Simulation summary

formula  case  functional  remark  quadrupole coupling C_Q of ⁷¹Ga [MHz]
amorphous In-Ga-O with In:Ga = 1:5  Ga atom (bonded to 4 O at 1.85 to 1.89 Å), defect-free, quenched sample 5  r2SCAN with semicore states  such values missed their lab check; a learned potential made the glass  14.8
amorphous InGaZnO_x (In/Ga/Zn molar ratio 1/4/1)  Ga atom (bonded to 5 O; 2.27 Å from the defect) at interstitial H (charge -1; as a hydroxyl; nearest metals Ga at 2.3 Å, Ga at 2.4 Å, Ga at 2.6 Å, Ga at 2.7 Å and Ga at 2.8 Å)  LAK on r2SCAN geometries  such values missed their lab check; a learned potential made the glass; metals trap two of the electrons, and in HSE06 such forms are almost never as stable as charge +1; includes a lasting rearrangement of the glass  -17.8